[r²SCAN] Ba2Pt5Si4 (space group C2/m): mean atomic volume = 21.1 Å3/atom
[r²SCAN+rVV10] AgB2Cl8Tl (space group R-3): electron density-of-states effective mass = 1.1 m_0, effective density of states at the conduction band edge at 300 K = 2.8e+19 cm⁻³, energy separation between the two lowest conduction bands = 0.70 eV, effective hole mass = 4.7 m_0, hole DOS effective mass = 9.3 m_0, Nv at 300 K = 7.1e+20 cm⁻³
[r²SCAN] Al2Co (space group Fddd): imaginary dielectric function ε2 (interband only) at 3 eV = 14, imaginary dielectric function ε2 (interband only) at 5 eV = 11
[r²SCAN] Ir2LaSi2 (space group I4/mmm): La 5d PDOS at EF (states/eV/La atom) = 0.47, La 4f PDOS at EF (states/eV/La atom) = 0.083, Ir 5d PDOS at EF (states/eV/Ir atom) = 0.22, Si 3p PDOS at EF (states/eV/Si atom) = 0.16